[DFT-r2SCAN] In3Ga2As3Sb2 (Cm), neutral In-on-Sb antisite (next to 4 In), 30-atom cell, from the pure elements: formation energy = 1.20 eV